[r2SCAN+SOC] NbMo5Pt2 (P-4m2): density of electronic states g(E) within roughly 0.4 eV on either side of the Fermi level = 1.008 states/eV per atom